{"compound": "α-Al2O3", "space_group": "R-3c", "system": "Sn replacing Al (SnAl), 1/16 substitution", "method": "DFT-PBE", "ΔE_sub [eV]": 7.0}
{"compound": "orthorhombic Ge2SiN4", "space_group": "Imma", "system": "Bi replacing Ge (BiGe) (6-fold site), 1/8 substitution", "method": "DFT-PBEsol", "ΔE_sub [eV]": 5.7}
{"compound": "monoclinic In2Al2P3As", "space_group": "Pm", "system": "Se replacing As (SeAs), 1/4 substitution", "method": "DFT-PBEsol", "remark": "doubtful", "ΔE_sub [eV]": 0.0}
{"compound": "monoclinic TaSnS2Se2", "space_group": "Pm", "system": "Sb replacing Se (SbSe) (next to 2 Sn and 1 Ta), 1/8 substitution", "method": "rev-vdW-DF2", "ΔE_sub [eV]": 0.9}